| Crystal | Symmetry | System | Theory | Remark | Result |
|---|---|---|---|---|---|
| 4H-SiC | - | Sc incorporated on the Si sublattice next to F incorporated on the C sublattice, 4H polytype, charge -1, spin 1/2, on the hexagonal site of Si and the quasi-cubic site of C, about Cs symmetry, nucleus: Sc with 1 F at 2.02 Å and 3 C at 2.13 to 2.17 Å, part of the defect and with the most spin | hybrid DFT (HSE06) | - | net spin on the atom (in its Voronoi cell) 0.212 electrons; net s spin on the atom (in its PAW sphere) 0.004 electrons; net p spin on the atom (in its PAW sphere) 0.028 electrons; net d spin on the atom (in its PAW sphere) 0.134 electrons |
| monoclinic HfO2 | P21/c | Ca on Hf's site next to Nb on Hf's site, charge -2, spin 1/2, about C1 symmetry, nucleus: Nb with 7 O at 1.95 to 2.27 Å, part of the defect and with the most spin | DD-PBE0 on HSE06 geometries | - | net spin on the atom (in its Voronoi cell) 0.752 electrons |
| HfZrO4 | Pc | W incorporated on the Hf sublattice next to F incorporated on the O sublattice, polar orthorhombic phase, Hf and Zr in alternate (001) planes, charge 0, spin 3/2, on the O site with 2 Hf and 1 Zr at a mean 2.11 Å, about C1 symmetry, nucleus: W with 5 O at 2.04 to 2.16 Å and 1 F at 2.20 Å, part of the defect and with the most spin | PBEsol on HSE06 geometries | - | net spin on the atom (in its Voronoi cell) 1.997 electrons |
| Si | - | substitutional S atom next to a substitutional N atom, charge 0, spin 1/2, about C3v symmetry, nucleus: Si with 4 Si at 2.35 to 2.41 Å, 5.92 Å from the atom with the most spin, mean of 6 alike | DD-PBE0 on HSE06 geometries | the cell is far too small for this state; sensitive to the k-mesh | net spin on the atom (in its Voronoi cell) 0.007 electrons |